Computed values

crystal; space group; theory; calculated bandgap energy [eV]
orthorhombic HgZn₂SeTe₂; Imm2; DFT-PBEsol; 0.20